Computed values

- AlTi3S6 (space group P-1): r2SCAN crystal density 3.36 g cm⁻³, decomposition energy ΔE$_d$ (compound minus competing phases) 59 meV/atom, cohesive energy (E$_{coh}$) 5.02 eV atom⁻¹
- Ga$_2$MoO$_5$ (space group C2/m): r2SCAN total magnetic moment per atom 0.00 μB/atom
- FeGaB (space group Cmcm): r2SCAN maximum local moment m$_{max}$ 1.82 μ_B, magnetization 0.66 T, modulus of the electron spin polarization P(E$_F$) 8 %, energy gain of the FM state over the most stable alternative spin configuration 48 meV per magnetic atom
- B$_4$MnRh$_4$Y$_2$ (space group Fmmm): r2SCAN compression modulus 176 GPa
- Si$_2$V (space group I4/mmm): r2SCAN crystal density 4.72 g cm⁻³, decomposition energy ΔE$_d$ (compound minus competing phases) 74 meV/atom, cohesive energy (E$_{coh}$) 5.05 eV atom⁻¹, electronic DOS g(E$_F$) 0.38 per eV per atom; vs experiment: Si2V (CrSi2 type, P6222): density = 4.71 g/cm³ (X-ray)
- Ba3HfSe5 (space group P-1): r2SCAN calculated E$_g$ 1.98 eV
- CsFe$_3$O$_6$Sr (space group Pca2$_1$): r²SCAN+U crystal density 4.04 g cm⁻³, decomposition energy ΔE$_d$ (compound minus competing phases) -4 meV/atom
- AcGe$_3$Ra (space group I$\bar{4}$2d): HSE06 enthalpy of formation -0.58 eV atom⁻¹
- LiO$_4$Tc (space group F$\bar{4}$3m): HSE06 calculated min. direct gap 5.22 eV
- FeGaO3 (space group P63/mmc): r²SCAN+U mean atomic volume 10.5 A^3/atom
- GaGeN$_3$Zn (space group Cc): r2SCAN total magnetic moment per atom 0.00 μB/atom
- Y2BeSi2 (space group C2/m): r2SCAN crystal density 4.24 g cm⁻³, decomposition energy ΔE$_d$ (compound minus competing phases) 134 meV/atom, cohesive energy (E$_{coh}$) 4.93 eV atom⁻¹, electronic DOS g(E$_F$) 0.44 per eV per atom
- V3Co9Si4 (space group Pm-3m): PBEsol maximum local moment m$_{max}$ 1.33 μ_B, magnetization 0.73 T, modulus of the electron spin polarization P(E$_F$) 2 %, energy gain of the FM state over the most stable alternative spin configuration 7 meV per magnetic atom
- CuFe$_3$O$_6$ (space group Ia$\bar{3}$): r²SCAN+U calculated min. direct gap 0.59 eV
- O$_5$PV (space group Cc): TASK calculated E$_g$,dir^TASK − E$_g$,fund^TASK 0.00 eV
- Ag$_2$Ca$_2$Cs$_4$F$_{11}$ (space group P4mm): HSE06 maximum local moment m$_{max}$ 0.55 μ_B, magnetization 0.00 T, energy gain of the FM state over the most stable alternative spin configuration -9 meV per magnetic atom